First-principles data

formula & case & theory & remark & harmonic free energy of adsorption at 10 Pa and 200 °C [eV] & harmonic free energy of adsorption at 10 Pa and 300 °C [eV] & harmonic free energy of adsorption at 10 Pa and 400 °C [eV] \\
\hline
Ta((CH3)3CN)(N(CH3)2)3 adsorbed on Al-terminated Al3Ta(110) & - & r²SCAN+rVV10//rev-vdW-DF2 & the same calculation in rev-vdW-DF2 missed its lab check on binding energies & -0.88 & -0.49 & -0.11 \\
NiCp(NO) adsorbed on Ni(111) & - & optB88-vdW//rev-vdW-DF2 & the same calculation in rev-vdW-DF2 missed its lab check on binding energies & -0.93 & -0.66 & -0.40 \\
SiCl4 adsorbed on Si-terminated Mo3Si(110) & - & rev-vdW-DF2 & this method missed its lab check on binding energies & 0.74 & 0.97 & 1.20 \\
CH$_3$CHCH$_2$ on Mo(321) & - & RPBE//rev-vdW-DF2 & the same calculation in rev-vdW-DF2 missed its lab check on binding energies & 0.40 & 0.67 & 0.93 \\
SiCl$_4$ on Cu(111) & - & r²SCAN+rVV10//rev-vdW-DF2 & the same calculation in rev-vdW-DF2 missed its lab check on binding energies & 0.65 & 0.88 & 1.11 \\
MoOI adsorbed on Mo/Si-terminated tetragonal MoSi2(110) & - & r²SCAN+rVV10//rev-vdW-DF2 & the same calculation in rev-vdW-DF2 missed its lab check on binding energies & -4.04 & -3.73 & -3.43 \\
CpH adsorbed on Al-terminated θ-CuAl2(001) & - & rev-vdW-DF2 & this method missed its lab check on binding energies & -0.16 & 0.12 & 0.39 \\
SiCl$_3$N(CH$_3$)$_2$ on Co/Si-terminated CoSi(100) & - & optB88-vdW//rev-vdW-DF2 & the same calculation in rev-vdW-DF2 missed its lab check on binding energies; an adsorbed state has a lower form, perhaps behind a barrier & 0.26 & 0.54 & 0.81 \\
WO$_2$I$_2$ on W(110) & - & rev-vdW-DF2 & this method missed its lab check on binding energies; some starts fell apart, so it may be short-lived & -3.94 & -3.64 & -3.35 \\
C$_2$H$_2$ on Co(0001) & - & rev-vdW-DF2 & this method missed its lab check on binding energies & -1.71 & -1.46 & -1.20 \\
AlCpI2 adsorbed on Al-terminated γ-TiAl(110) & - & r²SCAN+rVV10//rev-vdW-DF2 & the same calculation in rev-vdW-DF2 missed its lab check on binding energies; some starts fell apart, so it may be short-lived; the slab's lower magnetic state isn't used & -0.53 & -0.26 & 0.02 \\
Al(iPr-amd)(C$_2$H$_5$)$_2$/NiAl(110) (Al/Ni termination) & iPr-amd: N,N'-diisopropylacetamidinate & r²SCAN+rVV10//rev-vdW-DF2 & the same calculation in rev-vdW-DF2 missed its lab check on binding energies & 0.47 & 0.77 & 1.06 \\